Computed values

We ran LAK on r²SCAN geometries on P-4m2 InAlP2 doped with 6.8×10^20 cm^-3 Se on P sites (3.12% substitution) (chemically ordered alloy, periodic neutral impurities, r2SCAN lattice of the undoped host, spin-orbit coupling neglected) (remark: the same calculation in HSE06 missed its lab check; the sampled k-points may miss some valleys) and found that its εF − εv is 2.567 eV, its electron optical effective mass is 0.463 m_0 and its bare plasma energy is 1.42 eV.

We ran r²SCAN+rVV10 on a shorted ZrO2-based FeCAP (Pca21 phase, (001) orientation) with CoSi2(001) electrodes terminated by cobalt (8 cation planes thick, fluorite-type CoSi2 strained to fit the film, abrupt single-domain model, polarization counted from cubic fluorite, polarized from bottom to top, with one O moved from the film's outermost layer into the electrode at the bottom interface, one per 53 Å², neutral cell) (remark: this method missed its lab check) and found that its energy change on moving that oxygen atom into the electrode is 2.55 eV.

When an Al vacancy defect adjacent to Hf at the Al position (v_Al–Hf_Al) in AlN (charge 0, spin 1, about Cs symmetry, nucleus: Al with 4 N at 1.87 to 1.89 Å, 1.87 Å from the atom with the most spin, mean of 2 alike, the lower in isotropic coupling's size of 2 such) is calculated with DD-PBE0 on HSE06 geometries, the net unpaired spin inside the atomic Voronoi polyhedron is 0.001 electrons.

We ran r²SCAN on HSE06 geometries on C at the O position adjacent to Al at the Hf position (C_O–Al_Hf) in ordered Hf0.5Zr0.5O2 in Pc (polar orthorhombic phase, Hf and Zr in alternate (001) planes, charge 0, spin 1/2, on the O site with 2 Hf and 1 Zr at a mean 2.11 Å, about C1 symmetry, nucleus: O with 1 C at 1.47 Å, 1 Hf at 2.11 Å and 2 Zr at 2.25 to 2.78 Å, 1.47 Å from the atom with the most spin) and found that its ¹⁷O quadrupolar coupling constant CQ is -7.20 MHz and its net unpaired spin inside the atomic Voronoi polyhedron is 0.067 electrons.